Computed values

| formula | symmetry | system | functional | remark | defect formation energy [eV] |
|---|---|---|---|---|---|
| Si4Ge3Sn | P3m1 | Va_Ge⁰ (next to 4 Ge), pure-element reservoirs, 32-atom supercell | LAK | doubtful: it includes the strain energy of another functional's geometry | 2.55 |